crystal & case & method & remark & result \\
\hline
O vacancy with added H near the interface of orthorhombic Hf0.5Zr0.5O2(100) on amorphous SiO2 & orthorhombic Hf$_{0.5}$Zr$_{0.5}$O$_2$ side, distance to interface 1 = 0.7 Å & hybrid DFT (HSE06) & one site in one model; not checked against measurements & binding energy (positive if bound) relative to interstitial H 6.2 Å into the orthorhombic Hf0.5Zr0.5O2 (Fermi level at the CBM of orthorhombic Hf0.5Zr0.5O2) 0.42 eV \\
*CH₃CNHC → *CH₃CNC + *H over Ru(0001) & - & non-spin-polarized r2SCAN+rVV10//rev-vdW-DF2 & the same calculation in rev-vdW-DF2 missed its lab check; these minima needn't be the lowest & intrinsic forward barrier from the minimum immediately before the transition state 1.093 eV; E$_{TS}$ − E(local minimum just after the TS) 0.882 eV \\